Calculated properties

fluorinated m-HfO2(-111) at a coverage of 18.3 F atoms nm⁻², surface Hf atom (bonded to 4 F and 4 O; 2.2 Å below the adsorbate-free surface's top heavy atom) beside reacted AlMe3 (split into CH3Al (on F) and C2H6 (with no bond to the surface)), surface concentration Γ = 0.76 nm⁻²
functional: r2SCAN ΔSCF on r2SCAN+rVV10 geometries
remark: its lab check passed, but had no case like this; the surface is metastable, as it has a lower form; its calibration, in a metal, may not carry over; other products may be lower; less sure, as electrons probably drifted into a level that the hole pulls down; less sure for a transition metal in a compound
Hf 4f7/2 XPS peak position on a binding-energy scale zeroed at the adsorbate-free surface's vacuum level and calibrated with one measured line: 24.87 eV

silanol-terminated SiO2 (α-cristobalite, (101) face) with 4.9 single ≡Si–OH sites per nm², Hf atom (in C7H20HfN3; bonded to 3 N, and to 2 O of the surface) of the adsorbed product of the step O-Hf(NEtMe)3* + MeNH2 → O-Hf(NHMe)(NEtMe)2* + HNEtMe (earlier: Hf(NEtMe)4 binds at O-H and loses NEtMe as HNEtMe), surface concentration Γ = 0.61 nm⁻²
functional: HSE06 ΔSCF on r2SCAN+rVV10 geometries
remark: its lab check passed, but had no case like this; its calibration, in a metal, may not carry over; the product may have lower forms; less sure for a transition metal in a compound
Hf 4f7/2 XPS peak position on a binding-energy scale zeroed at the adsorbate-free surface's vacuum level and calibrated with one measured line: 20.99 eV